According to r²SCAN on HSE06 geometries, a complex of Hf on the Si site and Hf on the Si site in beta-N<sub>4</sub>Si<sub>3</sub> (charge -1, spin 1/2, about C1 symmetry, nucleus: Hf with 5 N at 1.98 to 2.79 Å, part of the defect and with the most spin, mean of 2 alike) has a Voronoi atomic spin population ρ of 0.279 electrons.
At the hybrid DFT (HSE06) level, La on Hf's site next to Ta on Hf's site in monoclinic HfO2 in P21/c (charge +1, spin 1/2, about C1 symmetry, nucleus: La with 7 O at 2.29 to 2.42 Å, part of the defect, 2.35 Å from the atom with the most spin) shows a Voronoi atomic spin population ρ of 0.023 electrons, a s-orbital spin population in the atom's PAW sphere of 0.003 electrons, an atomic p spin population ρ<sub>p</sub> (PAW sphere) of 0.015 electrons, an integrated d spin density inside the atomic PAW sphere of 0.003 electrons and a f-projected spin magnetization within the atom's PAW sphere of 0.003 electrons.
At the r²SCAN on HSE06 geometries level, Au on Si's site next to Sn on Si's site in diamond cubic Si in Fd-3m (charge +1, spin 1, about C3v symmetry, nucleus: Si with 3 Si at 2.34 to 2.37 Å and 1 Sn at 2.54 Å, 4.24 Å from the atom with the most spin, mean of 3 alike) (remark: the ground state is unsure) shows a Voronoi atomic spin population ρ of 0.024 electrons.
At the r²SCAN on HSE06 geometries level, Be on the C site in 4H-CSi (4H polytype, charge -1, spin 1/2, on the quasi-cubic site of C, about Cs symmetry, nucleus: Si with 4 C at 1.89 to 1.91 Å, 3.15 Å from the atom with the most spin) shows a Voronoi atomic spin population ρ of 0.004 electrons.
According to DD-PBE0 on HSE06 geometries, Au on the Si site in zinc-blende Si<sub>0.5</sub>Ge<sub>0.5</sub> (an ordered alloy, charge 0, spin 1/2, about Cs symmetry, nucleus: Ge with 3 Si at 2.38 to 2.41 Å and 1 Au at 2.51 Å, with the most spin, mean of 2 alike) (remark: not the lowest state that a search found; the ground state is unsure; sensitive to the k-mesh) has a Voronoi atomic spin population ρ of 0.154 electrons.
According to hybrid DFT (HSE06), a complex of Mg on the Al site and Y on the Al site in w-AlN (charge 0, spin 1/2, about Cs symmetry, nucleus: Y with 5 N at 2.14 to 2.81 Å, part of the defect, 2.17 Å from the atom with the most spin) has a Voronoi atomic spin population ρ of 0.049 electrons, a s-orbital spin population in the atom's PAW sphere of 0.003 electrons, an atomic p spin population ρ<sub>p</sub> (PAW sphere) of 0.063 electrons, an integrated d spin density inside the atomic PAW sphere of 0.059 electrons and a f-projected spin magnetization within the atom's PAW sphere of 0.008 electrons.
According to r²SCAN on HSE06 geometries, a vacancy of Ge next to interstitial H in diamond-cubic Ge in Fd-3m (at the measured lattice, charge -2, spin 1/2, about Cs symmetry, nucleus: Ge with 3 Ge at 2.47 to 2.54 Å and 1 H at 2.64 Å, with the most spin, mean of 2 alike) (remark: probably depends on the cell's size; sensitive to the k-mesh) has a Voronoi atomic spin population ρ of 0.144 electrons.
At the DD-PBE0 on HSE06 geometries level, Ge on Zr's site next to Hf on Zr's site in monoclinic ZrO2 in P21/c (charge -1, spin 1/2, about C1 symmetry, nucleus: Hf with 7 O at 2.04 to 2.27 Å, part of the defect, 3.06 Å from the atom with the most spin) (remark: this charge is never the stable one) shows a Voronoi atomic spin population ρ of 0.001 electrons.
At the hybrid DFT (HSE06) level, Fe on the Y site in cubic O<sub>3</sub>Y<sub>2</sub> in Ia-3 (charge -2, spin 3/2, on the Y site with 6 O at a mean 2.28 Å, about C1 symmetry, nucleus: Y with 6 O at 2.23 to 2.35 Å, 3.27 Å from the atom with the most spin) shows a Voronoi atomic spin population ρ of -0.063 electrons, a s-orbital spin population in the atom's PAW sphere of -0.004 electrons, an atomic p spin population ρ<sub>p</sub> (PAW sphere) of -0.009 electrons, an integrated d spin density inside the atomic PAW sphere of -0.036 electrons and a f-projected spin magnetization within the atom's PAW sphere of -0.002 electrons.
According to DD-PBE0 on HSE06 geometries, a complex of Y on the La site and Zr on the La site in hexagonal La<sub>2</sub>O<sub>3</sub> (charge 0, spin 1/2, about Cs symmetry, nucleus: La with 7 O at 2.39 to 2.79 Å, 3.5 Å from the atom with the most spin, mean of 2 alike) (remark: this charge is never the stable one) has a Voronoi atomic spin population ρ of 0.070 electrons.
At the PBEsol on HSE06 geometries level, a complex of Be on the Ga site and a vacancy on the As sublattice in zinc-blende AsGa (charge -1, spin 1/2, about Cs symmetry, nucleus: Ga with 3 As at 2.49 Å, with the most spin) (remark: this charge is never the stable one) shows a Voronoi atomic spin population ρ of 0.334 electrons.
At the PBEsol on HSE06 geometries level, a complex of N on the O site and N on the O site in ordered Hf<sub>0.5</sub>Zr<sub>0.5</sub>O<sub>2</sub> in Pc (polar orthorhombic phase, Hf and Zr in alternate (001) planes, charge +3, spin 1/2, on the O site with 2 Hf and 1 Zr at a mean 2.11 Å and the O site with 2 Hf and 2 Zr at a mean 2.19 Å, about C1 symmetry, nucleus: Hf with 6 O at 1.96 to 2.35 Å and 2 N at 2.21 to 2.70 Å, 2.7 Å from the atom with the most spin) shows a Voronoi atomic spin population ρ of 0.034 electrons.